SOGGA run on YAu2Zn3 in P6/mmm finished: average volume per atom = 17.3 Å^3/atom
SG4 run on As1 Ga5 Sb4 in R3m finished: average volume per atom = 27.2 Å^3/atom
r2SCAN+D4 run on Al6 C6 Ca1 Mg2 in P3̄1m finished: mixing enthalpy with respect to P3̄m1 MgAl₂C₂ and P3̄m1 CaAl₂C₂ = 21.05 meV atom⁻¹
PET-OMAD-S (machine-learned potential) run on Al3 Nb1 Pt2 in P4/mmm finished: enthalpy of formation = -0.72 eV/atom
DFT-PBEsol run on In1 N4 Sc3 in P4/mmm, uniaxial strain ε = +1.5% along [001] finished: average volume per atom = 11.6 Å^3/atom
DFT-PBEsol run on Zr5Te in C2/m finished: B0 = 102 GPa
DFT-HSE06 run on Rb2HgTe in Fm-3m finished: calculated Eg^dir = 2.561 eV
r2SCAN+D3(BJ) run on Cd1 Sc1 Zn1 Zr1 in P4mm finished: electronic density of states near the Fermi level (within about 0.2 eV) = 0.754 states/eV per atom, ⟨vF⟩ = 2.499 10⁵ m/s
PBEsol+D3(BJ) run on Cd4 O8 Si1 Sn1 in I4̄ finished: calculated band gap Eg = 1.03 eV
DFT-r2SCAN run on Bi2 Ca1 O6 in P3̄1m finished: hole effective mass mh* harmonically averaged over directions = 3.611 m_0
DFT-r2SCAN run on marcasite-type FeSe₂ in Pnnm, (010) in-plane biaxial strain of +2% finished: energy relative to the unstrained structure = 12.09 meV atom⁻¹, mean biaxial stress (tension positive) = 5.746 GPa
WC run on Al3 Ir5 in Cmmm, keeping the Pt₅Al₃ lattice finished: electronic density of states near the Fermi level (within about 0.2 eV) = 0.837 states/eV per atom
HSEsol run on As1 Bi6 Sb1 in R3m finished: average volume per atom = 32.8 Å^3/atom
MACE-MPA-0+D3(BJ) (machine-learned potential) run on As4Se3 in R-3m, at 1.5 GPa finished: average volume per atom = 21.7 Å^3/atom
DFT-PBEsol run on Ag1 As1 Cd1 S4 in I4̄ (remark: without LO-TO splitting) finished: top zone-centre optical mode = 377 cm⁻¹
CHGNet 0.3.0 (machine-learned potential) run on Sr2BiSbO6 in R-3, at 8 GPa finished: average volume per atom = 14.3 Å^3/atom